First-principles data

Within HSE06 ΔSCF on r²SCAN geometries, the Al-P pair (Al_Si–P_C) in 4H-SiC [P63mc, #186] (4H polytype, charge 0, on the C site with 4 Si at 1.89 Å and the Si site with 4 C at 1.88 to 1.89 Å, atom: Al with 3 C at 1.94 Å and 1 P at 2.23 Å, part of the defect) (remark: such values missed their lab check, which had only other elements) is found to have a core-level Al 2p binding-energy shift (relative to Al on Si's site at charge -1) of 0.52 eV.
An Al atom (bonded to 4 O at 1.76 to 1.81 Å; 2.3 Å from the defect's centre; 4.7 Å into the amorphous Al2O3 from the interface at the Ga face (0001) of GaN) at interstitial H (charge +1; 2.6 Å into the amorphous Al2O3 from the interface at the Ga face (0001) of GaN) in a stack of Al2O3 on GaN(0001) was studied in r²SCAN ΔSCF on HSE06 geometries (remark: atoms' shifts narrowly missed their lab check; one small model of the interface; the glass has partly ordered; the frozen core made Al's shifts 12% off in test molecules), where its core-level Al 2p binding-energy shift (relative to the same atom without the defect) equals 0.93 eV.
An Al atom (bonded to 5 O at 1.81 to 2.05 Å; 1.8 Å from the defect's centre; 1.7 Å into the amorphous Al2O3 from the interface) at an O vacancy (charge +1; spin moment 1 μB; 0.1 Å into the amorphous Al2O3 from the interface) in a stack of a-ZrO2/a-Al2O3 stack was studied in PBEsol ΔSCF on HSE06 geometries (remark: atoms' shifts narrowly missed their lab check; one small model of the interface; the mean of any spin-split line; atoms move off their sites; the defect has rebonded away from its first site; the frozen core made Al's shifts 12% off in test molecules), where its core-level Al 2p binding-energy shift (relative to the same atom without the defect) equals 0.38 eV.